Simulation summary

When LiNdSe2 (space group R-3m) (element: Li) is calculated with PBEsol, harmonic, the root-mean-square displacement of Li along one axis at 298 K by PBEsol is 0.198 Å.